Q: What does DFT-PBE give for a sheet of SnGeSSe?
A: The ΔH$_f$ is -0.32 eV atom⁻¹.

Task: estimate the DFT (LDA) result for InGaAl2 [Pm] (remark: doubtful: it includes the strain energy of another functional's geometry).
Answer: mixing enthalpy with respect to Pm GaAl and Pm InAl 26.58 meV/atom

Task: estimate the DFT (LDA) result for a neutral Sb vacancy (next to 3 S and 3 Se) in Sb4S3Se3 [Pm] (40-atom cell).
Answer: calculated electronic gap between occupied and empty levels 0.000 eV

Task: estimate the rev-vdW-DF2 result for a neutral Sb-on-Ge antisite (site 2 of 2) in ScGe2SbTe5 [P3m1] (36-atom cell).
Answer: avg. 1NN radial relaxation around the defect (+ outward, − inward) 0.078 Å and maximum atomic displacement in the host lattice 0.154 Å

Q: What does MACE-MPA-0 (machine-learned potential) give for SrCaHfGeO6 [F-43m]?
A: The ΔH$_f$ is -2.95 eV atom⁻¹.

Q: What does DFT (LDA) give for Ca8Bi3SbO2 [Amm2]?
A: The m$_e$* is 0.18 mₑ.

Q: What does r²SCAN+D3(BJ) give for N$_\text{S}$ (site 1 of 2) in ordered MoS$_{0.5}$Se$_{1.25}$Te$_{0.25}$ [P3m1] (1 in 6)?
A: The unit cell dimension a is 3.286 Å, the cell length c is 25.89 Å, the average nearest-neighbor distance at the 3-coordinate dopant site is 2.010 Å and the lattice volume change on a per-atom basis is -0.942 %.

Task: estimate the optB86b-vdW result for the (001) surface of alpha-PdTi (9.8 Å film).
Answer: workfunction 4.11 eV

Q: What does hybrid DFT (HSE06) give for a sheet of CrSiTe3 [R-3] (2 layers)?
A: The largest on-site spin moment is 3.430 μ_B.

Task: estimate the DFT-PBE result for the (110) surface of B2 AlPt (6.6 Å film).
Answer: workfunction 4.70 eV

Task: estimate the SevenNet-l3i5+D3(BJ) (machine-learned potential) result for an atomically thin sheet of ordered Mg$_{0.5}$Cd$_{0.5}$Cl$_2$ [C2/m] (2 layers).
Answer: cleavage energy 0.20 J m⁻²

Q: What does HSE06@PBE give for the (010) surface of LaYO$_3$ (lanthanum yttrium oxide) [C2/m] (5.7 Å film)?
A: The calculated minimum vertical band gap is 3.875 eV.

Q: What does DFT-PBEsol give for PtPd$_3$As$_8$ [R$\bar{3}$]?
A: The D(E) averaged from about 0.4 eV below to about 0.4 eV above E$_F$ is 0.189 states/eV per atom and the mixing enthalpy with respect to Pa$\bar{3}$ PtAs$_2$ and Pa$\bar{3}$ PdAs$_2$ is 0.769 meV/atom.

Task: estimate the DFT (r2SCAN) result for Se$_\text{P}$ (site 1 of 2) in ordered AlP$_{0.5}$As$_{0.5}$ [R3m] (1 in 8) (remark: doubtful).
Answer: M$_{tot}$ per cell 0.333 μ_B and largest on-site spin moment 0.009 μ_B

Task: estimate the revPBE result for the (110) surface of PbAg [Pm$\bar{3}$m] (7.8 Å film).
Answer: D(E) averaged from about 0.2 eV below to about 0.2 eV above E$_F$ 0.488 states/eV per atom

Task: estimate the hybrid DFT (HSE06) result for the (110) surface of thortveitite-type magnesium pyroarsenate (5.2 Å film).
Answer: ionization potential 8.98 eV